Computed values

We ran DFT-PBEsol on ordered Mn2CoSn0.5Si0.5 [P-4m2] (1/1 SL) (remark: doubtful) and found that its E_form is -0.17 eV atom⁻¹.